{"compound": "ZrCo4Ge6", "space_group": "I-42m, #121", "system": "(100)-oriented surface, 9.2-Å-thick slab", "method": "PBEsol", "surface energy σ [J/m2]": 1.86}
{"compound": "ScZrPSe", "space_group": "R3m, #160", "system": "(11-20)-oriented surface, 9.2-Å-thick slab", "method": "v2-sregTM", "E_vac − EF [eV]": 3.58}
{"compound": "NaBe4As3", "space_group": "P4/mmm, #123", "method": "DD-r2SCANH", "calculated maximum gap around the Fermi energy [eV]": 1.059, "calculated highest occupied to lowest unoccupied eigenvalue gap [eV]": 1.059}
{"compound": "TiVO4", "space_group": "P21/m, #11", "method": "mBEEF", "net spin moment [μ_B/atom]": 0.17}
{"compound": "CsTe2O6", "space_group": "Fd-3m", "system": "neutral N interstitial, 36-atom cell", "method": "r2SCAN+SOC", "D(E) averaged from about 0.4 eV below to about 0.4 eV above EF [states/eV per atom]": 0.073}
{"compound": "TiTaWAl", "space_group": "P4mm, #99", "system": "(110)-oriented surface, 9.2-Å-thick slab", "method": "MS-PBEl", "D(E) averaged from about 0.2 eV below to about 0.2 eV above EF [states/eV per atom]": 0.750}
{"compound": "Ga2AlNAs2", "space_group": "Cm", "system": "(010) surface, 3.7 Å film", "method": "PBEsol", "ionization energy [eV]": 5.59}
{"compound": "CrRh2Te4", "space_group": "C2/m, #12", "system": "(001)-oriented surface, 11.8-Å-thick slab", "method": "r2SCAN", "E_vac − EF [eV]": 4.87}